We ran DFT (r2SCAN) on AuZn$_{2}$ (space group Pnma) and found that its colour CIELAB (L*) is 82, its colour CIELAB (a*) is 7, its colour CIELAB (b*) is -1 and its colour CIELAB (C*) is 7.

We ran DFT (r2SCAN) on La$_{2}$IrPd$_{3}$In$_{2}$ (space group P3m1) and found that its colour CIELAB (L*) is 75, its colour CIELAB (a*) is 4, its colour CIELAB (b*) is 0.00 and its colour CIELAB (C*) is 4.

When Ag$_{4}$In$_{2}$Al (space group Cm) is calculated with DFT (r2SCAN), the colour CIELAB (L*) is 90, the colour CIELAB (a*) is 0.00, the colour CIELAB (b*) is -1 and the colour CIELAB (C*) is 2.

We ran DFT (r2SCAN) on Ta$_{5}$Au (space group Cmmm) and found that its colour CIELAB (L*) is 80, its colour CIELAB (a*) is 1, its colour CIELAB (b*) is 4 and its colour CIELAB (C*) is 4.

When Nb6NiRu (space group Pm-3) is calculated with DFT (r2SCAN), the colour CIELAB (L*) is 85, the colour CIELAB (a*) is 0.00, the colour CIELAB (b*) is 1 and the colour CIELAB (C*) is 1.

When Mg$_{7}$Au$_{2}$Sn (space group I4/mmm) is calculated with DFT (r2SCAN), the colour CIELAB (L*) is 86, the colour CIELAB (a*) is -4, the colour CIELAB (b*) is -4 and the colour CIELAB (C*) is 6.

When BaNi$_{4}$As$_{2}$ (space group Cmmm) is calculated with DFT (r2SCAN), the colour CIELAB (L*) is 78, the colour CIELAB (a*) is -2, the colour CIELAB (b*) is 6 and the colour CIELAB (C*) is 7.

When Ba$_{3}$Zn$_{2}$In$_{3}$ (space group Cmcm) is calculated with DFT (r2SCAN), the colour CIELAB (L*) is 77, the colour CIELAB (a*) is 1, the colour CIELAB (b*) is -1 and the colour CIELAB (C*) is 2.

When Sr$_{3}$Cu$_{3}$Zn$_{8}$ (space group Immm) is calculated with DFT (r2SCAN), the colour CIELAB (L*) is 84, the colour CIELAB (a*) is -2, the colour CIELAB (b*) is 6 and the colour CIELAB (C*) is 6.

When CeNi2B2C (space group I4/mmm) is calculated with DFT (r2SCAN), the colour CIELAB (L*) is 79, the colour CIELAB (a*) is -3, the colour CIELAB (b*) is 6 and the colour CIELAB (C*) is 6.

We ran DFT (r2SCAN) on ordered ZrSn$_{0.5}$Si$_{0.5}$Te (space group P$\bar{4}$m2) and found that its colour CIELAB (L*) is 75, its colour CIELAB (a*) is -2, its colour CIELAB (b*) is 1 and its colour CIELAB (C*) is 2.

When TaW3 (space group R-3m) is calculated with DFT (r2SCAN), the colour CIELAB (L*) is 79, the colour CIELAB (a*) is 3, the colour CIELAB (b*) is 2 and the colour CIELAB (C*) is 3.